Computed values

1. W$_{2}$Ti$_{3}$O$_{12}$ in Pbcn: r2SCANh magnetic moment per atom 0.00 μB per atom
2. HgAg$_{2}$SiTe$_{4}$ in I$\bar{4}$: r2SCAN+rVV10 K$_{0}$ 47 GPa
3. Al$_{4}$FeMn(001) slab in P4/mmm: r²SCAN surface energy 1.50 J/m^2
4. NbCuK$_{2}$S$_{4}$ in Fddd: Boltzmann equation in r2SCAN+rVV10 fractional contribution of intermode tunnelling to κ$_{ph}$ at T = 300 K from the phonon Boltzmann equation in r2SCAN 19.81 %, ratio of largest to smallest principal lattice thermal conductivity at 300 K from the phonon Boltzmann equation at the r²SCAN level 3.36, 300 K lattice thermal conductivity (LTC) in the lowest-κ direction from r2SCAN Boltzmann transport calculations 0.48 W/(m·K), mean fractional phonon linewidth at T = 300 K from r²SCAN Boltzmann transport calculations 5.12 %, r2SCAN BTE lattice thermal conductivity at 300 K, averaged over x, y and z 0.90 W/(m·K)
5. RhDySr$_{3}$O$_{6}$ in R$\bar{3}$c: r2SCAN+rVV10 density ρ 6.72 g/cc, signed distance to the hull of all other phases (positive above) -62 meV/atom
6. Ga$_{2}$Ca$_{3}$N$_{4}$ in C2/c: HSE06 maximum directional lattice thermal conductivity κ$_{lat}$ at T = 300 K (BTE with HSE06 force constants) 5.77 W/(m·K)
7. MgHfN2 in R-3m, temperature: 300: r2SCAN+rVV10 lattice thermal conductivity along [001] at 300 K obtained by solving the BTE with r2SCAN force constants 13.50 W/(m·K)
8. AlY$_{3}$O$_{6}$(21$\bar{3}$1) slab in R$\bar{3}$: r²SCAN surface energy 1.29 J/m^2
9. BeMgTe$_{2}$ in I$\bar{4}$2d: PBEsol, with HSE06's band energies electron mobility weighted by the density-of-states effective mass to the power 3/2 57 cm² V⁻¹ s⁻¹, μ$_{e}$ along c 180 cm² V⁻¹ s⁻¹
10. Na2LiMn(CO3)(PO4) in P1: r2SCAN+U lowest optical phonon frequency at Γ 61 1/cm
11. La2NiTiO6 in P21/c: HSE06, on the structure from r2SCAN+U, of the electrons alone, at long wavelengths n (HSE06) 2.211, Δn (HSE06) 0.026
12. Cd$_{5}$OS$_{4}$ in I$\bar{4}$m2: HSE06 computed lowest direct bandgap 1.74 eV